Calculated properties

DFT (PBEsol) gives the polar Pca2₁ phase of ZrO2 with 6.25 cat.% In and compensating vacancies on 1.56% of O sites ((001)-oriented film at -2% biaxial strain, single Zr30In2O63 special quasirandom structure, lowest unconstrained polarization-switching path found for 32 formula units) (remark: not checked against measurements) a switching barrier of 26.2 meV per formula unit. DFT (PBEsol) predicts that Mg and Ta co-doped wurtzite AlN (25% and 12.5% of cation sites, respectively) ((0001)-oriented film at -3% biaxial strain, single Al30Mg12Ta6N48 special quasirandom structure, lowest unconstrained polarization-switching path found for 48 formula units) (remark: not checked against measurements) has a switching barrier of 72.5 meV per formula unit. DFT (PBEsol) gives wurtzite ZnO with Na on 4.17% of the cation sites and Al on 4.17% of the cation sites (stress-free, one quasi-random Zn44Na2Al2O48 cell, lowest unconstrained path found for polarization reversal in 48 formula units) (remark: not checked against measurements) a switching barrier of 50.6 meV per formula unit. r2SCAN+rVV10 gives ZrO2:(Al,Ta) in the polar Pca2₁ phase, on 6.25% and 6.25% of cation sites respectively ((001) film, -2% biaxial strain, Zr28Al2Ta2O64 SQS cell, homogeneous polarization switching with polar and spacer layers interchanged) (remark: not checked against measurements) a switching barrier of 46.9 meV per formula unit, an energy of the reversed state relative to the start, with the dopants left in place of 9.7 meV per formula unit and a spontaneous polarization (half the charge switched along c) of 56.2 μC/cm². DFT (PBEsol) gives Ca and Ti co-doped wurtzite AlN (8.33% and 8.33% of cation sites, respectively) ((0001)-oriented film at -1% biaxial strain, single Al40Ca4Ti4N48 special quasirandom structure, lowest unconstrained polarization-switching path found for 48 formula units) (remark: not checked against measurements) a switching barrier of 82.7 meV per formula unit. r2SCAN+rVV10 predicts that ZrO2:(Mg,W) in the polar Pca2₁ phase, on 3.12% and 3.12% of cation sites respectively (σ = 0, Zr30MgWO64 SQS (one configuration), lowest path found for P reversal of 32 f.u., no constraint on the path) (remark: not checked against measurements) has a switching barrier of 22.2 meV per formula unit. DFT-LDA gives Mg and Zr co-doped wurtzite AlN (8.33% and 8.33% of cation sites, respectively) (film orientation (0001), biaxial strain -3%, one Al40Mg4Zr4N48 SQS, switching path: uniform, via layered hexagonal) (remark: not checked against measurements) a switching barrier of 533.8 meV per formula unit, an energy of the reversed state relative to the start, with the dopants left in place of 6.8 meV per formula unit and a spontaneous polarization (half the charge switched along c) of 141.8 μC/cm². DFT (PBEsol) gives the polar Pca2₁ phase of HfO2 with 6.25 cat.% Pr and compensating vacancies on 1.56% of O sites (σ = 0, Hf30Pr2O63 SQS (one configuration), lowest path found for P reversal of 32 f.u., no constraint on the path) (remark: not checked against measurements) a switching barrier of 46.2 meV per formula unit. r2SCAN meta-GGA predicts that wurtzite-type Zn0.67Mg0.33O containing Si at 2.08% of cation sites and charge-balancing cation vacancies at 2.08% of cation sites (zero external stress, single Zn30Mg16SiO48 SQS cell, concerted ferroelectric switching via layered hexagonal geometry) (remark: not checked against measurements) has a switching barrier of 52.2 meV per formula unit, an energy of the reversed state relative to the start, with the dopants left in place of 1.0 meV per formula unit and a spontaneous polarization (half the charge switched along c) of 81.7 μC/cm². r2SCAN+rVV10 gives HfO2:(Al,Nb) in the polar Pca2₁ phase, on 6.25% and 6.25% of cation sites respectively ((001) film, 0% biaxial strain, Hf28Al2Nb2O64 SQS cell, homogeneous polarization switching with polar and spacer layers interchanged) (remark: not checked against measurements) a switching barrier of 49.0 meV per formula unit, an energy of the reversed state relative to the start, with the dopants left in place of 9.4 meV per formula unit and a spontaneous polarization (half the charge switched along c) of 49.1 μC/cm². r2SCAN meta-GGA gives wurtzite AlN:Mg (6.25% of cation sites) with compensating N vacancies (2.08% of N sites) (zero external stress, single Al45Mg3N47 SQS cell, concerted ferroelectric switching via layered hexagonal geometry) (remark: not checked against measurements) a switching barrier of 176.8 meV per formula unit and an energy of the reversed state relative to the start, with the dopants left in place of 2.7 meV per formula unit. DFT (PBEsol) predicts that the polar Pca2₁ phase of ZrO2 with 3.12 cat.% Zn and compensating vacancies on 1.56% of O sites ((001) epitaxial film, biaxial strain of +2%, alloy modelled by one Zr31ZnO63 SQS, spatially uniform switching by oxygen transit through the metal planes, via Pbcm) (remark: not checked against measurements) has a switching barrier of 136.1 meV per formula unit, an energy of the reversed state relative to the start, with the dopants left in place of 0.0 meV per formula unit and a spontaneous polarization (half the charge switched along c) of 69.1 μC/cm².